Simulation summary

PBEsol run on orthorhombic perovskite ScAlO3, Lu at the Sc position, site fraction 1/8 finished: ΔE_sub = 0.0 eV
BEEF-vdW run on Zr3TiN4 [I4/mmm], P at the N position (next to 1 Ti and 5 Zr), site fraction 1/16 finished: DOS near E_F (about ±0.4 eV) = 0.436 states/eV per atom
SevenNet-0 (machine-learned potential) run on CuGaSn3O8 [Cm], neutral Sn vacancy (site 1 of 2), 26-atom cell, from the pure elements finished: E_f = 5.1 eV
PBEsol+D3 run on Mg2SSe(110) surface [I-42d], 8.2 Å thick layer finished: VBM depth below vacuum = 6.1 eV
HSE06 run on Cd2Zn4S3Se3 [P3m1] finished: calculated widest gap in the density of states around E_F = 1.725 eV, calculated energy gap between occupied and unoccupied states = 1.725 eV
r²SCAN run on SnGe3 [I-42d], In substituting for Sn, 1 in 8 finished: ΔE_sub = 0.3 eV
r²SCAN run on Ca2RhAl3 [R-3m], Ta at the Ca position, site fraction 1/8 finished: lattice parameter a = 5.477 Å, lattice parameter c = 13.12 Å, average bond length at the dopant site (16 nearest neighbors) = 3.140 Å, volumetric strain based on volume per atom = -3.306 %
PET-OMat-S (machine-learned potential) run on LiScZrCoCu2Al3 [Pm] finished: average volume per atom = 16 Å³ per atom
rev-vdW-DF2 run on ZrRuAl [P31m] finished: DOS near E_F (about ±0.4 eV) = 0.686 states/eV per atom
r²SCAN run on Hg2InAlCl4 [Cm], Ga at the In position, site fraction 1/4 finished: lattice parameter a = 6.130 Å, unit cell dimension b = 13.06 Å, lattice parameter c = 6.298 Å, average bond length at the dopant site (8 nearest neighbors) = 3.155 Å, volumetric strain based on volume per atom = -1.683 %
MACE-MPA-0 (machine-learned potential) run on Cs2AlGaC4O12 [P-1] finished: incompressibility = 53 GPa
r²SCAN run on LaAu4 [I4/mmm] finished: average volume per atom = 22 Å³ per atom